Relaxed structures from a DFT study of Ta on Hf's site next to Zr on Hf's site in HfO2 (P21/c)

They can include metastable forms, forms that only their symmetry keeps from distorting, and reference structures, such as a clean host or a free molecule. Many lattices were held, and may come from another functional. Learned potentials proposed many of the starting structures, and made any amorphous part.

A supercell with the defect (46 Hf, 96 O, 1 Ta and 1 Zr atoms, net moment 1 μB), relaxed in HSE06:
144
Lattice="-4.2489 10.3633 -5.2169 4.2489 10.3633 5.2169 11.0918 -5.1816 -5.2374" pbc="T T T"
Ta 7.727 5.412 -8.915
O 6.175 6.511 -7.951
O 6.675 3.868 -7.714
O 6.647 9.028 -7.729
O 8.451 6.039 -7.074
O 8.488 0.877 -7.046
O 3.367 6.063 -7.033
O 8.487 11.24 -7.044
Hf 5.084 4.97 -6.753
Hf 5.083 10.151 -6.756
Hf 7.31 2.374 -6.313
Hf 2.19 7.559 -6.305
Hf 7.301 7.564 -6.316
O 9.025 -1.72 -6.032
O 3.906 3.467 -6.023
O 9.02 3.47 -6.026
O -1.193 8.635 -6.03
O 3.908 8.65 -6.026
O 9.026 8.638 -6.042
O 10.852 1.257 -5.35
O 10.845 6.432 -5.358
O 10.864 11.614 -5.358
O 10.859 -3.928 -5.336
O 5.74 1.257 -5.342
O 0.627 6.436 -5.336
O 5.737 6.444 -5.343
O 0.62 11.619 -5.337
O 5.748 11.624 -5.344
O 6.215 3.926 -5.113
O 1.105 9.109 -5.107
O 6.221 9.11 -5.119
O 8.052 1.717 -4.432
O 2.935 6.902 -4.421
O 8.055 6.891 -4.445
O -2.21 12.063 -4.413
O 2.934 12.08 -4.428
O 8.06 12.09 -4.433
Hf 9.764 -2.375 -4.151
Hf 9.767 7.986 -4.153
Hf 4.65 2.807 -4.143
Hf 9.767 2.808 -4.147
Hf -0.475 7.99 -4.142
Hf 4.652 7.991 -4.144
Hf -0.471 13.165 -4.135
Hf 4.652 13.171 -4.145
Zr 9.792 13.211 -4.14
Hf 6.874 0.216 -3.704
Hf 11.985 0.218 -3.712
Hf 1.758 5.399 -3.698
Hf 6.873 5.398 -3.704
Hf 11.99 5.394 -3.71
Hf 1.757 10.58 -3.701
Hf 6.883 10.588 -3.707
Hf 11.987 10.579 -3.713
Hf 6.869 15.766 -3.698
O 8.59 -0.872 -3.422
O 3.473 4.307 -3.411
O 8.589 4.306 -3.419
O -1.693 9.458 -3.408
O 3.471 9.49 -3.416
O 8.594 9.492 -3.427
O 3.476 14.67 -3.418
O 8.574 14.676 -3.402
O 5.308 1.335 -2.731
O 10.425 1.336 -2.735
O 0.194 6.517 -2.726
O 5.307 6.515 -2.731
O 10.425 6.515 -2.741
O 0.18 11.692 -2.729
O 5.309 11.698 -2.734
O 10.435 11.704 -2.731
O 5.305 16.882 -2.731
O 5.785 -1.333 -2.506
O 0.669 3.845 -2.499
O 5.784 3.849 -2.501
O 10.902 3.848 -2.509
O 0.647 9.033 -2.502
O 5.785 9.03 -2.509
O 10.899 9.029 -2.511
O 0.667 14.204 -2.502
O 5.783 14.212 -2.503
O 2.504 0.871 -1.818
O 7.617 0.875 -1.821
O 2.499 6.051 -1.811
O 7.621 6.059 -1.825
O 12.739 6.058 -1.83
O 2.498 11.235 -1.817
O 7.62 11.239 -1.823
O 2.505 16.413 -1.824
Hf 4.219 -0.217 -1.535
Hf -0.894 4.965 -1.527
Hf 4.214 4.962 -1.53
Hf 9.334 4.965 -1.538
Hf -0.904 10.142 -1.535
Hf 4.218 10.148 -1.536
Hf 9.336 10.149 -1.54
Hf -0.891 15.329 -1.526
Hf 4.216 15.329 -1.532
Hf 1.323 2.37 -1.091
Hf 6.439 2.375 -1.091
Hf 11.567 2.378 -1.091
Hf 1.323 7.557 -1.086
Hf 6.441 7.557 -1.096
Hf 11.557 7.555 -1.1
Hf 1.323 12.734 -1.087
Hf 6.442 12.74 -1.092
Hf 1.331 17.918 -1.09
O 3.037 3.453 -0.798
O 8.155 3.466 -0.809
O 13.282 3.485 -0.813
O 3.039 8.647 -0.807
O 8.158 8.648 -0.815
O 3.039 13.826 -0.805
O 4.876 6.437 -0.123
O 9.988 6.44 -0.129
O 4.873 11.619 -0.122
O 0.239 3.926 0.114
O 5.344 3.92 0.109
O 10.468 3.928 0.103
O 0.24 9.105 0.112
O 5.352 9.106 0.102
O 10.468 9.108 0.099
O 0.238 14.284 0.114
O 5.35 14.287 0.108
O 0.312 19.471 0.1
O 2.07 6.898 0.795
O 7.185 6.899 0.787
O 12.298 6.9 0.784
O 2.067 12.078 0.794
O 7.183 12.081 0.789
O 2.081 17.24 0.784
Hf 3.786 7.988 1.076
Hf 8.9 7.989 1.069
Hf 3.783 13.17 1.077
Hf 6.01 5.397 1.516
Hf 6.01 10.577 1.516
O 2.604 4.301 1.808
O 2.613 9.488 1.811
O 7.725 9.492 1.795
O 2.607 14.665 1.811
O 4.441 6.512 2.486
O 4.441 11.697 2.494
O 4.922 9.026 2.709
Hf 3.367 10.152 3.692
